alpha-Al$_{2}$O$_{3}$ (R-3c), N$_{\mathrm{O}}$-Cu$_{\mathrm{i}}$ pair, charge +1, spin 1/2, about C1 symmetry, nucleus: Al with 5 O at 1.83 to 2.12 Å and 1 N at 1.88 Å, 2.8 Å from the atom with the most spin; HSE06 (remark: the isotropic part lacks core polarization); a$_{iso}$(²⁷Al): -7.51 MHz; ²⁷Al dipolar hyperfine coupling b (A$_{∥}$ = a$_{iso}$ + 2b): 0.56 MHz
antipolar orthorhombic Hf$_{0.5}$Zr$_{0.5}$O$_{2}$ (Pbca) with 3.12% N substitution on the anion sublattice and 1.56% compensating vacancies on the O sublattice, on a (001) polar-phase template at -2% epitaxial strain, in its own energetically favored orientation, one Hf$_{16}$Zr$_{16}$O$_{61}$N$_{2}$ quasirandom configuration; r²SCAN (remark: not checked against measurements); smallest pseudocubic lattice constant: 4.952 Å; intermediate axis length of the pseudocubic unit cell: 5.157 Å; longest pseudocubic lattice parameter: 5.262 Å